First-principles data

formula; space group; system; method; remark; result
Si(110):H (1 H per top Si); -; etch step (*Si)(*SiH)2Si• + CF3I(g) → (*Si)(*SiH)2SiI + CF3(g) (the dangling bond taking I from CF3I), in-plane cell area of 1.25 nm²; HSE06-D3(BJ)//r²SCAN+rVV10 with a ωB97M-V cluster correction; not checked against measurements; "binding energy of the reactant to the surface (negative if bound) -0.30 eV; ΔE_rxn with reactants and products at infinite separation -0.66 eV; reaction energy from separated reactants to adsorbed products -0.77 eV; desorption energy of the gas-phase product 0.11 eV"
α-cristobalite SiO2(101) with 4.9 single silanols per nm²; -; "band of the Si-O stretch of O bonded to Mo and Si (mixed with the rock of CH3 bonded to N; one mode per cell) at the reacting site after the step O-H* + Mo(NtBu)2(NMe2)2 → O-Mo(NtBu)2(NMe2)* + HNMe2, 1.6 nm² cell"; PBEsol; "not checked against measurements; the product may have lower forms"; IR intensity per cell from the dynamic dipole normal to the surface 340 km/mol
Co(iPr-dad)2 adsorbed on Si-terminated CoSi2(111) precovered with 5.4 Cl per nm²; -; 1.49 nm² cell, iPr-dad: 1,4-diisopropyl-1,4-diazabutadiene; r²SCAN+rVV10//rev-vdW-DF2; the same calculation in rev-vdW-DF2 missed its lab check on clean surfaces; "E_ads (negative if bound) -1.47 eV; adsorption energy penalty vs. the clean surface (positive = weaker binding) -0.03 eV"
h-BN; P6₃/mmc, no. 194; vacancy-carbon pair (VN–CN), at the measured lattice, charge +1, spin 1/2, about Cs symmetry, nucleus: N with 3 B at 1.44 to 1.45 Å, 2.58 Å from the atom with the most spin; HSE06; -; "isotropic part of the nitrogen-14 hyperfine tensor 0.71 MHz; ¹⁴N anisotropic hyperfine constant b (A∥ = a + 2b) 1.31 MHz; quadrupolar coupling constant CQ for nitrogen-14 -0.20 MHz; EFG asymmetry (Vxx − Vyy)/Vzz 0.40; N↑ − N↓ in the atom's Voronoi cell 0.025 electrons; Ns↑ − Ns↓ in the atom's PAW sphere 0.001 electrons"